At the HSE06 hybrid DFT level, RbK2Cs3S6 (Imm2) (remark: doubtful: it includes the strain energy of another functional's geometry) shows an energy of mixing from CsRbS2 and CsKS2 in the Imm2 structure of -0.027 meV/atom.